the reaction Ru(EtCp)2* + H* → Ru(EtCp)* + EtCpH* on Ru(0001) precovered with 5.0 H per nm² (1.59 nm² cell, EtCpH: 1-ethylcyclopentadiene) was studied in RPBE//rev-vdW-DF2 (remark: the search may have missed a lower arrangement of the layer; the clean surface's value is doubtful; only an estimate, as no saddle converged; the clean surface's cell may differ in width; it binds differently on the clean surface), where its ETS(covered) − ETS(clean), both relative to the gas phase equals 0.44 eV.

the decomposition of surface-bound MoOCl4 to surface-bound MoOCl3 and Cl on Mo(110) with 10.7 coadsorbed NH per nm² (cell cross-section 1.12 nm^2) was studied in r2SCAN+rVV10//rev-vdW-DF2 (remark: the same calculation in rev-vdW-DF2 missed its lab check on clean surfaces' barriers; the layer rearranges into a higher form than its reference, and a lower one may exist; the clean surface's value is doubtful), where its ETS(covered) − ETS(clean), both relative to the gas phase equals 3.20 eV.